Simulation summary

Crystal & Method & Electron barrier from the first layer into the second [eV] & Hole barrier from the first layer into the second [eV] & Calculated first layer's gap [eV] & Calculated second layer's gap [eV] \\
\hline
In$_{0.375}$Ga$_{0.625}$As$_{0.8125}$Sb$_{0.1875}$/GaAs$_{1-x}$Sb$_{x}$ (x = 0.9375) heterojunction, pseudomorphic on InP(001) & HSE06 + SOC & 0.759 & -0.576 & 0.505 & 0.688 \\